Simulation summary

Ti2CoY2N5 (C2/m)
functional: r²SCAN
formation energy: -1.43 eV/atom

Pt3V(221) (Pm-3m)
functional: LDA
work function: 5.32 eV

Al9ZnFe5 (I4)
functional: r²SCAN
computed band gap: 0.00 eV

LuGa3O6 (Pca21)
functional: r²SCAN
volume: 11.2 Å³/atom

Mo3Fe2C (P4132)
functional: r²SCAN
net magnetic moment: 0.87 μB/atom

Pt2Co4Ba (P4_2/mnm)
functional: r²SCAN
formation energy: -0.09 eV/atom

FeCsO2 (P2_12_12_1)
functional: the RPA on the spins' coupling (on r²SCAN+U's orbitals)
lead of parallel spins by the RPA: -356 meV per magnetic atom

tetragonal WO3 (P4/ncc), start: r²SCAN
functional: G0W0 from r²SCAN
least direct gap by G0W0 from r2SCAN: 2.49 eV
excess of the least direct gap over the band gap by G0W0 from r2SCAN: 0.04 eV
expt.: WO3 (P21/c): smallest direct gap 3.5 eV (direct optical gap, photoelectrochemical)